Simulation summary

According to vdW-DF-cx, Nb2SiTe2 in I4/mmm has a calculated density of 7.58 g/cc, an energy relative to the most stable decomposition products of 302 meV atom⁻¹ and a density of states at the Fermi level of 0.67 per eV per atom. At the r2SCAN+rVV10 level, KSbSe2 in C2/c shows a calculated density of 4.12 g/cc and an energy of cohesion of 3.09 eV/atom.